Simulation summary

crystal, system, theory, remark, 0/-1 trap level above the In0.5Ga0.5As valence band edge [eV]
"an As dangling bond (backed by one As, one Ga and one In) with added OH near the interface of Al2O3 on As-terminated In0.5Ga0.5As(001)", "0.9 Å into the In0.5Ga0.5As from interface 1, the upper As-terminated (001) face of In0.5Ga0.5As against Al2O3", r²SCAN, one site in one model; one charge is only metastable; a lower structure may be missing; the passivant also bonds to other atoms; the passivant doesn't stay bonded at the defect; the defect moves or rebonds away from this site; a nearby site is lower; a lower state of another sort isn't counted; the same calculation in HSE06 missed its lab check, -0.46